Simulation summary

crystal; system; method; remark; result
zinc-blende indium(III) phosphide; As_In center; HSE; -; "transition level above valence band (+2/+1) 0.60 eV; transition level below conduction band (+2/+1) 0.81 eV; transition level above valence band (+1/0) 0.90 eV; transition level below conduction band (+1/0) 0.51 eV"
2H-tungsten diselenide; As_Se center; r2SCAN+rVV10 with HSE06 band edges + a hydrogenic model with r2SCAN's band mass; this method missed its lab check; "transition level above valence band (0/-1) 0.09 eV; transition level below conduction band (0/-1) 1.41 eV"